LAK ΔSCF on r²SCAN geometries run on amorphous InGaZnO4 of low density (5.53 g/cm³), O atom (of a hydroxyl; neighbours Ga at 1.94 Å (which has 4 O), Zn at 1.98 Å (4 O); H at 1.000 Å; 1.0 Å from the defect) at interstitial H (charge -1; as a hydroxyl; nearest metals Ga at 2.3 Å, Zn at 2.4 Å, Zn at 2.7 Å, Ga at 2.8 Å and In at 2.9 Å) (remark: a learned potential made the glass; metals trap two of the electrons, and in HSE06 such forms are almost never as stable as charge +1; without the cell's charged background, about 0.2 eV higher per unit of positive charge) finished: ΔBE(O 1s) relative to the O mean in the defect-free film = 1.24 eV